Calculated properties

| Formula | Symmetry | Theory | Result |
|---|---|---|---|
| Dy1 Rb2 Se4 Y1 | P2/m, #10 | r²SCAN+rVV10 | mean Bader basin volume (Rb) 28.0 Å³; mean Bader basin volume (Dy) 16.6 Å³; mean Bader basin volume (Y) 15.4 Å³; mean Bader basin volume (Se) 38.1 Å³ |
| U2RhSi3 | P6/mmm | r2SCAN | mean Bader basin volume (U) 21.0 Å³; mean Bader basin volume (Rh) 21.1 Å³; mean Bader basin volume (Si) 17.7 Å³ |
| Ce2 Se6 Tl3 Y1 | C2/m, #12 | r²SCAN+rVV10 | mean Bader basin volume (Tl) 31.4 Å³; mean Bader basin volume (Ce) 21.3 Å³; mean Bader basin volume (Y) 15.5 Å³; mean Bader basin volume (Se) 35.0 Å³ |
| MgPd6Ag3 | P21/m | r2SCAN | mean Bader basin volume (Mg) 5.4 Å³; mean Bader basin volume (Pd) 17.5 Å³; mean Bader basin volume (Ag) 15.6 Å³ |
| Mg6Ni16As7 | Fm-3m | r2SCAN | mean Bader basin volume (Mg) 6.0 Å³; mean Bader basin volume (Ni) 13.7 Å³; mean Bader basin volume (As) 16.8 Å³ |
| Mo3 Ta2 W1 | Cmmm, #65 | r2SCAN | mean Bader basin volume (Ta) 15.2 Å³; mean Bader basin volume (W) 17.3 Å³; mean Bader basin volume (Mo) 16.8 Å³ |
| HfAu8 | I4/mmm | r2SCAN | mean Bader basin volume (Hf) 12.3 Å³; mean Bader basin volume (Au) 18.6 Å³ |
| SrHfO₃ (strontium hafnate) | Imma, #74 | r2SCAN | mean Bader basin volume (Sr) 16.4 Å³; mean Bader basin volume (Hf) 9.7 Å³; mean Bader basin volume (O) 14.1 Å³ |